clean TiN(100) surface, reaction IMe → C5H7N2* + H* (by C-H scission, on the surface's metal atoms; IMe = 1,3-dimethylimidazol-2-ylidene), 1.16 nm² cell | RPBE//r2SCAN+rVV10 (remark: not checked against measurements) | E(adsorbed products) − E(separated reactants): 0.16 eV